{"compound": "cobalt platinum silicide (CoPtSi2)", "space_group": "Pmc2_1, no. 26", "method": "PET-OMat-S (machine-learned potential)", "minimum optical phonon frequency ω_min at the Γ point (imaginary modes negative) [cm⁻¹]": 81.43}
{"compound": "NaICl2", "space_group": "R-3m, no. 166", "method": "DFT-r2SCAN", "minimum optical phonon frequency ω_min at the Γ point (imaginary modes negative) [cm⁻¹]": -58.64}
{"compound": "cesium lithium sulfide (CsLiS)", "space_group": "R-3m, no. 166", "method": "DFT-PBEsol", "minimum optical phonon frequency ω_min at the Γ point (imaginary modes negative) [cm⁻¹]": 37.21}
{"compound": "molybdenum nitride (MoN)", "space_group": "P6_3/mmc, no. 194", "system": "+1% axial strain along [0001] at fixed cross-section", "method": "MACE-MPA-0 (machine-learned potential)", "minimum optical phonon frequency ω_min at the Γ point (imaginary modes negative) [cm⁻¹]": 100.7}
{"compound": "PbTiF6", "space_group": "Fm-3m", "system": "on the lattice of CaTiF6", "method": "DFT-PBEsol", "minimum optical phonon frequency ω_min at the Γ point (imaginary modes negative) [cm⁻¹]": -129.8}
{"compound": "aluminum silicide (Al6Si5)", "space_group": "R-3c, no. 167", "method": "DFT-r2SCAN", "minimum optical phonon frequency ω_min at the Γ point (imaginary modes negative) [cm⁻¹]": 72.60}
{"compound": "AlInSi2S6", "space_group": "Cm, no. 8", "system": "uniaxial strain ε = +2.4% along [100]", "method": "MACE-MPA-0+D3(BJ) (machine-learned potential)", "minimum optical phonon frequency ω_min at the Γ point (imaginary modes negative) [cm⁻¹]": 49.72}
{"compound": "magnesium chloride (MgCl2)", "space_group": "P4_2/mnm, no. 136", "method": "DFT-r2SCAN", "minimum optical phonon frequency ω_min at the Γ point (imaginary modes negative) [cm⁻¹]": 25.46}
{"compound": "NaHTe", "space_group": "P2_1/m, no. 11", "method": "vdW-DF3-opt2", "minimum optical phonon frequency ω_min at the Γ point (imaginary modes negative) [cm⁻¹]": -128.7}
{"compound": "Cu3Si2", "space_group": "R-3m", "method": "SevenNet-l3i5 (machine-learned potential)", "minimum optical phonon frequency ω_min at the Γ point (imaginary modes negative) [cm⁻¹]": 73.71}
{"compound": "Ca2LaBiO6", "space_group": "C2/m", "method": "DFT-r2SCAN", "minimum optical phonon frequency ω_min at the Γ point (imaginary modes negative) [cm⁻¹]": -30.53, "average ε∞": 4.188, "static refractive index n(0) averaged over directions": 2.046}
{"compound": "CaZnAl6 intermetallic", "space_group": "P4/mmm, no. 123", "method": "DFT-PBEsol", "minimum optical phonon frequency ω_min at the Γ point (imaginary modes negative) [cm⁻¹]": 49.22, "ρab (phonon-limited, 300 K) [μΩ cm]": 24.97, "phonon contribution to the c-axis resistivity at 300 K [μΩ cm]": 37.34, "λe-ph": 0.509, "electron mean free path (EMFP) at 300 K [nm]": 7.120}
{"compound": "In2AsN", "space_group": "P4/mmm, no. 123", "system": "under 8 GPa pressure", "method": "DFT-HSE06", "minimum optical phonon frequency ω_min at the Γ point (imaginary modes negative) [cm⁻¹]": -169.0}
{"compound": "Ge4S2SeTe", "space_group": "Cm", "system": "at 2 GPa", "method": "DFT-r2SCAN", "minimum optical phonon frequency ω_min at the Γ point (imaginary modes negative) [cm⁻¹]": 58.40}
{"compound": "Y2Ga2Se", "space_group": "R-3m", "method": "DFT-PBEsol", "minimum optical phonon frequency ω_min at the Γ point (imaginary modes negative) [cm⁻¹]": 118.3, "ρab (phonon-limited, 300 K) [μΩ cm]": 45.81, "phonon contribution to the c-axis resistivity at 300 K [μΩ cm]": 33.33, "λe-ph": 0.324, "electron mean free path (EMFP) at 300 K [nm]": 9.310}
{"compound": "ordered Ga0.4Al0.6As", "space_group": "I-4m2, no. 119", "method": "DFT-PBEsol", "minimum optical phonon frequency ω_min at the Γ point (imaginary modes negative) [cm⁻¹]": 59.84, "κl,avg (300 K) [W m-1 K-1]": 31.81, "lattice contribution to the thermal conductivity normal to the c axis at 300 K [W m-1 K-1]": 36.87, "average lattice thermal conductivity of the isotopically pure crystal at 300 K [W m-1 K-1]": 32.12}